Calculated properties

We ran PBEsol on rescaled r2SCAN geometries on RuSi (ruthenium monosilicide) in #221 (remark: not checked against measurements) and found that its bulk ballistic conductance per unit area along [1-21] at room temperature is 0.454 ×10¹⁵ S/m².